## Al_Zn + H near the interface of amorphous Al₂O₃ on amorphous InGaZn₄O₇, a-InGaZn₄O₇ side of interface 1, d = 0.1 Å
HSE06 results
remark: one site in one model; shallow levels aren't counted; the passivant doesn't stay bonded at the defect; its depth differs with its charge
charge state stable throughout the band gap of amorphous InGaZn₄O₇: 2 e

## complex of one oxygen vacancy and 2 fluorine atoms near the a-HfO₂/a-InGaZn₄O₇ interface, a-InGaZn₄O₇ side of interface 1, d = 1.8 Å
r2SCAN results
remark: one site in one model; shallow levels aren't counted
charge state stable throughout the band gap of amorphous InGaZn₄O₇: 0.00 e